SiF on Mo(111), 1.2 nm² cell by optB88-vdW//rev-vdW-DF2 (remark: a forced packing, past saturation) => adlayer formation energy per adsorbate at 13.3 nm⁻², from HF(g), SiH₄(g) and H₂(g) -2.07 eV